Calculated properties

thermal ALD of CoSi from sequential [Co(iPr-amd)2] and then SiH3Cl pulses on mixed Co/Si-terminated CoSi(100), doses: 10 Pa for 2 s then 100 Pa for 10 s, with 5 s purges, iPr-amd: N,N'-diisopropylacetamidinate; a mean-field microkinetic model on optB88-vdW//rev-vdW-DF2 (worse than guessing on published processes) (remark: this model missed its lab check; growth from the precursor alone may be false; the precursor already loosens a ligand as it lands; the model has no sink for the precursor's carbon, so any that stays limits growth; some by-products' volatility is assumed; unlimited, CVD-like growth from an endless supply of gas, off the film's composition, with solid Si3N4 favoured); net GPC (Co, 400 °C) 35 atoms/nm²; net GPC (Si, 400 °C) 70 atoms/nm²